DFT results

With r2SCAN, we obtain for an In atom (neighbours O at 2.09, 2.09, 2.14, 2.15 and 2.20 Å; nearest metal Ga at 2.79 Å; 4.57 Å from the defect) at an O vacancy (charge +1; the missing O was bonded to 1 In and 2 Ga; nearest metals Ga at 1.9 Å, In at 2.2 Å, Ga at 2.6 Å, Zn at 3.2 Å and Zn at 3.3 Å) in amorphous InGaZnO4 of low density (4.75 g/cm³) (remark: a learned potential made the glass; this form is never the stable one in HSE06) a s-projected atomic spin population (PAW sphere) of 0.005 electrons, a p-projected spin density integrated over the atomic PAW sphere of 0.002 electrons and a d spin density integrated over the atom's PAW sphere of 0.001 electrons.